When the reaction Nb-O + NH3 → Nb-NH2 + H-O of one molecule with one Nb-O bond in amorphous phase of Nb2O5 (at one 2.05 Å bond picked as typical, with the attacked Nb bonded to 7 O, and the leaving O to 2 Nb at an angle of 110° to the bond, before the molecule comes) is calculated with r2SCAN+rVV10 (remark: a learned potential made the glass), the net charge on the attacked Nb by Bader partitioning is 2.85 e and the Bader charge q(O) of the leaving atom is -1.05 e.